Simulation summary

Task: estimate the ωB97X-D3(BJ) result for the WO2Cl + CH3Cl abstraction channel of the gas-phase WO2Cl2 + CH3 reaction.
Answer: Hirshfeld stockholder charge on the first product's tungsten atom 0.77 e, C-Cl distance (new bond, second product) 1.77 Å, Mayer bond order between the newly bonded C and Cl atoms in the second product 0.97 and Hirshfeld charge of the carbon atom in the second product -0.08 e